{"compound": "VMo3", "space_group": "Cmmm", "system": "(010) surface, 8.8 Å film", "method": "GGA-PBEsol", "E_vac − EF [eV]": 4.68}
{"compound": "NiSi", "system": "(001) film, about 11 Å thick, with Pd for the outermost Ni", "method": "revPBE", "E_vac − EF [eV]": 4.42}
{"compound": "awaruite (Ni₃Fe)", "system": "(111)-oriented surface, 8.1 Å film", "method": "r²SCAN", "E_vac − EF [eV]": 5.07}
{"compound": "Rh", "space_group": "Fm-3m", "system": "(111) surface, 8.9 Å film", "expt.": "work function = 5.2 eV (single crystal, (111) face)", "method": "r²SCAN", "E_vac − EF [eV]": 5.09}
{"compound": "trigonal Hf₂ZrC₃ (10-10) surface", "space_group": "P-3m1", "system": "8.5 Å film", "method": "GGA-PBEsol", "E_vac − EF [eV]": 3.91}
{"compound": "alpha-Zr", "space_group": "P63/mmc", "system": "(11-20) surface, 4.8 Å film", "expt.": "Zr (P63/mmc): work function = 4.2 eV", "method": "r2SCAN+rVV10", "E_vac − EF [eV]": 3.28}
{"compound": "PtPdGeSi", "space_group": "P21/m", "system": "(010) surface, 3.6 Å film", "method": "GGA-PBEsol", "E_vac − EF [eV]": 4.78}
{"compound": "cubic MoCoSi (110) surface", "space_group": "F-43m", "system": "9.7 Å film", "method": "optB86b-vdW", "E_vac − EF [eV]": 4.86}
{"compound": "Zr4CN3", "space_group": "R-3m", "system": "(11-20) surface, 8.2 Å film", "method": "AM05", "E_vac − EF [eV]": 2.38}
{"compound": "MnNi2Al", "space_group": "Fm-3m", "system": "(110) surface, 6.1 Å film", "method": "GGA-PBEsol", "E_vac − EF [eV]": 4.82}
{"compound": "CoSn₂ (cobalt distannide)", "system": "(101) surface slab, about 8 Å thick, with Bi for the outermost Sn", "method": "LDA", "E_vac − EF [eV]": 4.38}
{"compound": "orthorhombic TaNbAsP (010) surface", "space_group": "Imm2", "system": "5.1 Å film", "method": "GGA-PBEsol", "E_vac − EF [eV]": 4.49}